DFT results

an O vacancy with added H and F near the interface of amorphous Al2O3 on amorphous InGaZnO4, 5.1 Å into the amorphous Al2O3 from interface 1 by r2SCAN (remark: one site in one model; not checked against measurements) -> fixed-charge (q = +1) binding energy relative to free H and F atoms, positive if bound 7.26 eV, fixed-charge (q = 0) binding energy relative to free H and F atoms, positive if bound 9.11 eV